Computed values

Calculations on a C atom (in C6H19N2Si, which has no bond to the surface; bonded to 3 H and N; C-N 1.49 Å; one of 3 alike) of reacted SiMe2(NMe2)2 (turned into C6H19N2Si (with H from the slab, with no bond to the surface)) on hydroxylated anatase TiO2(001), with 4.7 terminal OH per nm² (coverage 0.78 per nm²) with PBEsol ΔSCF on r2SCAN+rVV10 geometries (remark: its lab check passed, but had no case like this; the real surface's full reconstruction is left out; other products may be lower) yield a BE(C 1s) relative to E_vac of the surface prior to adsorption (single-line experimental calibration) of 291.87 eV. Calculations on gaseous AsOBr2⁻ (singlet, anion of: dibromooxoarsenic) with ωB97X-D3(BJ) yield a r(As-O) of 1.622 Å, a central atom–ligand distance d(As–Br) of 2.496 Å, a bromine–arsenic–bromine angle of 96 ° and a Br–As–O interatomic angle of 105 °.